We ran PBE+D3(BJ) on a two-dimensional (2D) nanosheet of PtS2 in P-3m1 (4-layer) and found that its average nearest-neighbor distance ⟨d_NN⟩ is 2.394 angstrom, its out-of-plane distance between the outermost atoms is 16.62 angstrom and its average interlayer spacing is 4.719 angstrom.
We ran PBE on a thin (110)-oriented layer of LiSi2N3 (ca. 9 Å thick, in the ordered crystal's own setting, outermost Li sites occupied by Ag) and found that its average nearest-neighbor distance ⟨d_NN⟩ is 1.776 angstrom, its out-of-plane distance between the outermost atoms is 8.750 angstrom and its distance from a substituted site to the nearest host atom in the film is 2.260 angstrom.
When the (010) surface of CoFe in Cmme (4.0 Å film) is calculated with PBE, the average nearest-neighbor distance ⟨d_NN⟩ is 2.386 angstrom, the film thickness measured between the outermost atomic centers is 1.988 angstrom and the closest atom–atom distance is 2.340 angstrom.
We ran PBE on the (110) surface of CuNiIrRu in Pmm2 (thickness t = 8.7 Å) and found that its average nearest-neighbor distance ⟨d_NN⟩ is 2.549 angstrom, its film thickness measured between the outermost atomic centers is 6.649 angstrom and its closest atom–atom distance is 2.533 angstrom.
We ran PBEsol on the (11-20) surface of TaSi2C3 in P3m1 (thickness t = 6.3 Å) and found that its average nearest-neighbor distance ⟨d_NN⟩ is 1.857 angstrom, its film thickness measured between the outermost atomic centers is 4.883 angstrom and its closest atom–atom distance is 1.783 angstrom.
We ran PBE+D3(BJ) on a two-dimensional (2D) nanosheet of ZrHf2Se3Te3 in Cm (layer count 1) and found that its average nearest-neighbor distance ⟨d_NN⟩ is 2.739 angstrom, its out-of-plane distance between the outermost atoms is 3.708 angstrom, its a-axis length is 3.782 angstrom and its cell parameter along the b axis is 19.95 angstrom.
We ran r2SCAN on the (11-20) surface of Nb2CP in P63/mmc (4.9 Å film) and found that its average nearest-neighbor distance ⟨d_NN⟩ is 2.238 angstrom, its film thickness measured between the outermost atomic centers is 3.833 angstrom and its closest atom–atom distance is 2.134 angstrom.
When the (100) surface of ZrTiO4 in I-4m2 (3.9 Å film) is calculated with PBEsol, the average nearest-neighbor distance ⟨d_NN⟩ is 1.895 angstrom, the film thickness measured between the outermost atomic centers is 3.204 angstrom and the closest atom–atom distance is 1.780 angstrom.
We ran PBE on the (001) surface of PtW in Pmma (thickness t = 10.0 Å) and found that its average nearest-neighbor distance ⟨d_NN⟩ is 2.728 angstrom, its film thickness measured between the outermost atomic centers is 8.027 angstrom and its closest atom–atom distance is 2.712 angstrom.
When the (11-20) surface of MoP in P-6m2 (thickness t = 6.5 Å) is calculated with PBE, the average nearest-neighbor distance ⟨d_NN⟩ is 2.414 angstrom, the film thickness measured between the outermost atomic centers is 5.122 angstrom and the closest atom–atom distance is 2.379 angstrom.
We ran PBE+D3(BJ) on a sheet of Ti4S4TeSe3 in P3m1 (1 layer) and found that its average nearest-neighbor distance ⟨d_NN⟩ is 2.466 angstrom, its out-of-plane distance between the outermost atoms is 3.284 angstrom and its a-axis length is 6.887 angstrom.
We ran LDA on the (010) surface of Ge2SiN4 in P21/m (thickness t = 7.5 Å) and found that its average nearest-neighbor distance ⟨d_NN⟩ is 1.738 angstrom, its film thickness measured between the outermost atomic centers is 6.633 angstrom and its closest atom–atom distance is 1.617 angstrom.
When the (11-20) surface of AlInPSb in R3m (thickness t = 6.5 Å) is calculated with r2SCAN, the average nearest-neighbor distance ⟨d_NN⟩ is 2.466 angstrom, the film thickness measured between the outermost atomic centers is 4.919 angstrom and the closest atom–atom distance is 2.303 angstrom.
When a sheet of In4Se3S in Pmn21 (1 layer) is calculated with PBE+D3(BJ), the average nearest-neighbor distance ⟨d_NN⟩ is 2.616 angstrom, the out-of-plane distance between the outermost atoms is 5.435 angstrom, the a-axis length is 3.989 angstrom and the cell parameter along the b axis is 6.901 angstrom.
We ran PBE on the (110) surface of WGeSi in I4mm (thickness t = 11.6 Å) and found that its average nearest-neighbor distance ⟨d_NN⟩ is 2.568 angstrom, its film thickness measured between the outermost atomic centers is 9.712 angstrom and its closest atom–atom distance is 2.495 angstrom.
When the (010) surface of Cd2HgSTe2 in Imm2 (8.9 Å film) is calculated with r2SCAN, the average nearest-neighbor distance ⟨d_NN⟩ is 2.666 angstrom, the film thickness measured between the outermost atomic centers is 7.338 angstrom and the closest atom–atom distance is 2.489 angstrom.
When a two-dimensional (2D) nanosheet of MoSeTe in P3m1 (4-layer) is calculated with rev-vdW-DF2, the average nearest-neighbor distance ⟨d_NN⟩ is 2.610 angstrom, the out-of-plane distance between the outermost atoms is 23.82 angstrom and the average interlayer spacing is 6.777 angstrom.
We ran PBEsol on the (100) surface of NbTiGe2Si2 in C2 (thickness t = 6.4 Å) and found that its average nearest-neighbor distance ⟨d_NN⟩ is 2.570 angstrom, its film thickness measured between the outermost atomic centers is 4.623 angstrom and its closest atom–atom distance is 2.504 angstrom.
We ran PBE on the (100) surface of tetragonal LaOCl in P4/nmm (thickness t = 10.3 Å) and found that its average nearest-neighbor distance ⟨d_NN⟩ is 2.584 angstrom, its film thickness measured between the outermost atomic centers is 8.323 angstrom and its closest atom–atom distance is 2.273 angstrom.
When a sheet of Bi3SbTe6 in Cm (1 layer) is calculated with PBE+D3(BJ), the average nearest-neighbor distance ⟨d_NN⟩ is 3.054 angstrom, the out-of-plane distance between the outermost atoms is 7.566 angstrom, the a-axis length is 4.312 angstrom and the cell parameter along the b axis is 7.483 angstrom.
When the (11-20) surface of WTiC2 in R-3m (4.6 Å film) is calculated with PBEsol, the average nearest-neighbor distance ⟨d_NN⟩ is 2.079 angstrom, the film thickness measured between the outermost atomic centers is 3.111 angstrom and the closest atom–atom distance is 2.035 angstrom.
When the (11-20) surface of MoHfCN in P3m1 (thickness t = 7.4 Å) is calculated with PBEsol, the average nearest-neighbor distance ⟨d_NN⟩ is 2.093 angstrom, the film thickness measured between the outermost atomic centers is 6.074 angstrom and the closest atom–atom distance is 1.980 angstrom.
When the (11-20) surface of Y2ScAlO6 in R-3 (5.5 Å film) is calculated with PBEsol, the average nearest-neighbor distance ⟨d_NN⟩ is 1.941 angstrom, the film thickness measured between the outermost atomic centers is 4.515 angstrom and the closest atom–atom distance is 1.828 angstrom.
When the (110) surface of AlCuTa2 in Pmmm (thickness t = 4.6 Å) is calculated with PBEsol, the average nearest-neighbor distance ⟨d_NN⟩ is 2.653 angstrom, the film thickness measured between the outermost atomic centers is 3.265 angstrom and the closest atom–atom distance is 2.612 angstrom.
When the (100) surface of KLaTiO4 in P4/nmm (3.8 Å film) is calculated with r2SCAN, the average nearest-neighbor distance ⟨d_NN⟩ is 2.064 angstrom, the film thickness measured between the outermost atomic centers is 4.193 angstrom and the closest atom–atom distance is 1.709 angstrom.
When the (11-20) surface of ordered In0.5Ga0.5Sb in P3m1 (thickness t = 9.1 Å) is calculated with PBE, the average nearest-neighbor distance ⟨d_NN⟩ is 2.724 angstrom, the film thickness measured between the outermost atomic centers is 7.628 angstrom and the closest atom–atom distance is 2.655 angstrom.
We ran PBEsol on a thin (001)-oriented layer of CoFe2O3 (about 13 Å thick, with tin in place of the outermost iron) and found that its average nearest-neighbor distance ⟨d_NN⟩ is 2.071 angstrom, its out-of-plane distance between the outermost atoms is 11.65 angstrom and its distance from a substituted site to the nearest host atom in the film is 2.272 angstrom.
When the (001) surface of CrB-type NiZr (thickness t = 8.1 Å) is calculated with PBE, the average nearest-neighbor distance ⟨d_NN⟩ is 2.574 angstrom, the film thickness measured between the outermost atomic centers is 5.948 angstrom and the closest atom–atom distance is 2.564 angstrom.
We ran PBE on the (311) surface of Ru in Fm-3m (11.5 Å film) and found that its average nearest-neighbor distance ⟨d_NN⟩ is 2.610 angstrom, its film thickness measured between the outermost atomic centers is 10.02 angstrom and its closest atom–atom distance is 2.558 angstrom.
When a thin (10-10)-oriented layer of Zn3Cd2MgO6 (film thickness ca. 10 Å, Miller–Bravais indices {11-20} in the hexagonal parent, Ge substitution at the outermost Cd positions) is calculated with PBE, the average nearest-neighbor distance ⟨d_NN⟩ is 1.977 angstrom, the out-of-plane distance between the outermost atoms is 8.874 angstrom and the distance from a substituted site to the nearest host atom in the film is 1.906 angstrom.
When the (110) surface of ordered Mg0.5Cd0.5Se in I-42d (thickness t = 12.7 Å) is calculated with PBEsol, the average nearest-neighbor distance ⟨d_NN⟩ is 2.556 angstrom, the film thickness measured between the outermost atomic centers is 11.09 angstrom and the closest atom–atom distance is 2.507 angstrom.
We ran r2SCAN on the (010) surface of PdSn in Pnma (7.9 Å film) and found that its average nearest-neighbor distance ⟨d_NN⟩ is 2.654 angstrom, its film thickness measured between the outermost atomic centers is 5.943 angstrom and its closest atom–atom distance is 2.625 angstrom.